DFT results

DFT (r2SCAN) run on Tm2PmK3O6 [C2/m] finished: electron effective mass at 4° from [101] = 0.66 m_0, me* along b = 0.72 m_0, electron effective mass at 9° from [10−1] = 0.76 m_0
DFT (r2SCAN) run on Rb2KWO3F3 [Fmm2] finished: cell volume per atom = 18 Å3/atom
DFT (r2SCAN) run on ZnPdNiLa [R3m] finished: cell volume per atom = 19 Å3/atom
DFT (r2SCAN) run on La4Ni3Au [Pmm2] finished: interband imaginary permittivity ε″ at 3 eV = 13, interband imaginary permittivity ε″ at 5 eV = 5.1
DFT (r2SCAN) run on AlZnRhHf [F-43m] finished: plasma frequency ωp = 1.84 eV, root-mean-square Fermi velocity = 2.32 ×10⁵ m/s, electrical resistivity times electron MFP = 36.7 ×10⁻¹⁶ Ω m²
DFT (r2SCAN) run on Cu2FeInS4 [I-42m] finished: formation energy per atom = -0.6 eV per atom
DFT (r2SCAN) run on AlFe4Sc [F-43m] finished: mean net atomic charge of Sc from Bader analysis = 1.49 e, mean net atomic charge of Fe from Bader analysis = -0.53 e, mean net atomic charge of Al from Bader analysis = 0.64 e
DFT (r2SCAN) run on PdTi3O [Cmcm] finished: interband imaginary permittivity ε″ at 3 eV = 13, interband imaginary permittivity ε″ at 5 eV = 7.9